Computed values

| compound | theory | log10 of the forward rate coefficient in s⁻¹ at 200 °C | log10 of the forward rate coefficient in s⁻¹ at 300 °C | log10 of the forward rate coefficient in s⁻¹ at 400 °C | log10 of the reverse rate constant in s⁻¹ at 300 °C, per site at unit coverages |
|---|---|---|---|---|---|
| splitting of CCHCHCC(CHC)CHO* into co-products CCHCCHO* and CCHCHC* on the (10$\bar{1}$5) face of ruthenium | harmonic transition-state theory on RPBE//rev-vdW-DF2 | 7.9 | 8.8 | 9.5 | 1.4 |